Task: estimate the r²SCAN result for Co1 Ge1 Th1 (space group No. 62).
Answer: net moment 0.3 μB/atom

Q: What does r²SCAN give for Ga1 Ho1 Pd1 (space group No. 62) (remark: 4f moments left out)?
A: The net moment is 0.0 μB/atom.

Q: What does r²SCAN give for SrCa3Al3Si5 (space group Pmm2)?
A: The net moment is 0.0 μB/atom.

Task: estimate the r2SCAN+rVV10 result for Cd1 Na4 P2 (space group No. 11).
Answer: net moment 0.0 μB/atom

Q: What does HSEsol give for ordered Zr0.25Ti0.75O2 (space group No. 13)?
A: The net moment is 0.0 μB/atom.

Task: estimate the r2SCAN+D4 result for Au1 Sb1 Te3 (space group No. 160).
Answer: net moment 0.0 μB/atom

Q: What does r2SCAN+rVV10 give for CsPrCoS3 (space group Cmcm) (remark: 4f moments left out)?
A: The net moment is 0.0 μB/atom.

Q: What does HSE06 give for boron nitride (space group No. 194)?
A: The net moment is 0.0 μB/atom.